DFT results

With scalar-relativistic PBE0, we obtain for a neutral Ca atom interacting with a neutral Sb atom in vacuum (lowest-lying state found, classical elastic scattering, repulsive part of the interaction, vs. relative kinetic energy) (remark: not checked against measurements) a transport cross section at 100 eV of 4.82 Å², a transport cross section at 300 eV of 2.84 Å², a transport cross section at 1000 eV of 1.44 Å² and a transport cross section at 3000 eV of 0.715 Å². Calculations on an isolated pair of neutral Na and Si atoms (lowest electronic state found, classical scattering by the repulsive part of the potential, by centre-of-mass energy) with scalar-relativistic Hartree-Fock (remark: not checked against measurements) yield a transport cross section at 100 eV of 2.37 Å², a transport cross section at 300 eV of 1.34 Å², a transport cross section at 1000 eV of 0.563 Å² and a transport cross section at 3000 eV of 0.223 Å².